Ni8CoMn3 [Pmmm, orthorhombic]
functional: PET-OMat-S (machine-learned potential)
bulk modulus: 172 GPa